formula	theory	remark	ΔG of adsorption at 200 °C and a pressure of 10 Pa, harmonic adsorbate model [eV]	ΔG of adsorption at 300 °C and a pressure of 10 Pa, harmonic adsorbate model [eV]	ΔG of adsorption at 400 °C and a pressure of 10 Pa, harmonic adsorbate model [eV]
SiH3OC(CH3)(CHC(CH3)(O)) adsorbed on Rh(211)	RPBE//rev-vdW-DF2	the same calculation in rev-vdW-DF2 missed its lab check on binding energies; a lower, chelated state may have been missed	0.76	1.06	1.35